With DFT-PBEsol, we obtain for WTaS₄ [P2/m] a N(E) within ~0.4 eV of EF of 0.434 states/eV per atom. With MS2, we obtain for Mg₄WSiO₈ [P3m1] (lattice fixed to that of Mg₄GeSiO₈) a N(E) within ~0.4 eV of EF of 0.410 states/eV per atom. Calculations on ordered Zr₀.₇₅Ti₀.₂₅Zn₂ [R3m] (+2.25% uniaxial strain parallel to [0001]) with DFT-r2SCAN yield a N(E) within ~0.4 eV of EF of 0.967 states/eV per atom, an E_strain of 3.473 meV/atom and a uniaxial stress σ (positive in tension) of 3.280 GPa. Calculations on ordered Pt₂Ge₀.₅Si₀.₅ [Pmc2₁] with DFT-r2SCAN yield a N(E) within ~0.4 eV of EF of 0.197 states/eV per atom. Calculations on WV₃O₈ [C2/m] with DFT-PBEsol yield a N(E) within ~0.4 eV of EF of 0.539 states/eV per atom, a spin polarization around the Fermi energy of 58.16 % and a highest spin moment of any atom of 1.084 μ_B. Calculations on RuCo₂NiSi₈ [R3m] (-1% (101̄0) biaxial strain) with LAK yield a N(E) within ~0.4 eV of EF of 0.297 states/eV per atom. With PBE+D3(BJ), we obtain for Ta₂Pt₂S₅Se₃ [Pm] a N(E) within ~0.4 eV of EF of 0.241 states/eV per atom. With TPSS, we obtain for W₂TiRuO₈ [P2/m] a N(E) within ~0.4 eV of EF of 0.436 states/eV per atom. With DFT-PBEsol, we obtain for TaMn₂ [P6₃/mmc] (-1.6% (0001) biaxial strain) a N(E) within ~0.4 eV of EF of 1.374 states/eV per atom, an E_strain of 9.347 meV/atom and an average in-plane stress (σxx + σyy)/2 (tensile > 0) of -7.297 GPa. Calculations on Li₂CuAlN₂ [Pmn2₁] with DFT-PBEsol yield a N(E) within ~0.4 eV of EF of 0.037 states/eV per atom. With WC, we obtain for Sn₃ReS₈ [P6̄m2] a N(E) within ~0.4 eV of EF of 0.221 states/eV per atom. Calculations on Be₂Mn [P6₃/mmc] with SCAN yield a N(E) within ~0.4 eV of EF of 0.613 states/eV per atom.